Calculated properties

1. W<sub>4</sub>Ge<sub>3</sub>Si<sub>5</sub> (space group Amm2, No. 38), neutral missing Si atom (next to 1 Ge, 4 Si and 5 W), 24-atom simulation cell: r2SCAN+rVV10 DOS near E<sub>F</sub> (about ±0.4 eV) 0.318 states/eV per atom
2. TaSiC<sub>2</sub> (space group P6<sub>3</sub>mc, No. 186), In dopant on a Si site, on 1 of 8 sublattice sites: DFT-PBE DOS near E<sub>F</sub> (about ±0.4 eV) 0.317 states/eV per atom
3. Ti<sub>4</sub>CN<sub>3</sub> (space group P4/mmm, No. 123), neutral missing N atom (site 2 of 2), 32-atom simulation cell: LAK DOS near E<sub>F</sub> (about ±0.4 eV) 0.373 states/eV per atom
4. HfTi2N3 (space group P-3m1), Mo substituting for Ti, 25% Mo: DFT-r2SCAN DOS near E<sub>F</sub> (about ±0.4 eV) 0.432 states/eV per atom
5. Ti<sub>3</sub>VSi<sub>2</sub>Ge<sub>2</sub> (space group Pmmm, No. 47), -1.6% biaxial strain in the (001) plane, indexed on the ordered cell: DFT (LDA) DOS near E<sub>F</sub> (about ±0.4 eV) 0.705 states/eV per atom
6. Au<sub>3</sub>AgIn (space group P3m1, No. 156): DFT-r2SCAN (remark: doubtful) DOS near E<sub>F</sub> (about ±0.4 eV) 0.364 states/eV per atom
7. SnGeSi3 (space group R3m), neutral Si vacancy (site 1 of 6), 30-atom cell: DFT-r2SCAN DOS near E<sub>F</sub> (about ±0.4 eV) 0.166 states/eV per atom
8. WMoGeSi<sub>3</sub> (space group P4mm, No. 99), neutral Ge-on-Mo antisite, 24-atom simulation cell: DFT-PBEsol DOS near E<sub>F</sub> (about ±0.4 eV) 0.301 states/eV per atom
9. WMo<sub>3</sub> (space group P4/mmm, No. 123): DFT-r2SCAN DOS near E<sub>F</sub> (about ±0.4 eV) 0.545 states/eV per atom
10. NiAs-type CrSb, (11-20) surface plane, 4.0-Å-thick slab: DFT (LDA) DOS near E<sub>F</sub> (about ±0.4 eV) 0.682 states/eV per atom, electron spin polarization in an energy window around E<sub>F</sub> 38.65 %, largest local magnetic moment (spin contribution) 3.262 μ_B
11. Ru<sub>2</sub>Pt (space group R32, No. 155), Au dopant on a Ru site (next to 6 Pt and 6 Ru), on 1 of 16 sublattice sites: DFT-PBEsol DOS near E<sub>F</sub> (about ±0.4 eV) 1.164 states/eV per atom
12. C1b NiMnSb, neutral missing Sb atom, 24-atom simulation cell: DFT-r2SCAN DOS near E<sub>F</sub> (about ±0.4 eV) 0.335 states/eV per atom, electron spin polarization in an energy window around E<sub>F</sub> 38.38 %, net spin magnetization integrated over the cell 32.89 μ_B, largest local magnetic moment (spin contribution) 3.998 μ_B
13. CoNi<sub>4</sub>Al<sub>2</sub>Si<sub>3</sub> (space group Amm2, No. 38): LAK DOS near E<sub>F</sub> (about ±0.4 eV) 0.373 states/eV per atom
14. anti-rutile Ti<sub>2</sub>N, neutral missing Ti atom, 24-atom simulation cell: DFT-PBE DOS near E<sub>F</sub> (about ±0.4 eV) 0.632 states/eV per atom
15. HfMoCN (space group P3, No. 143), neutral missing Mo atom (3-fold site), 36-atom simulation cell: revTPSS DOS near E<sub>F</sub> (about ±0.4 eV) 0.314 states/eV per atom
16. NiAg<sub>2</sub>Cu<sub>2</sub>Al<sub>5</sub> (space group Cm, No. 8): DFT-PBEsol DOS near E<sub>F</sub> (about ±0.4 eV) 0.246 states/eV per atom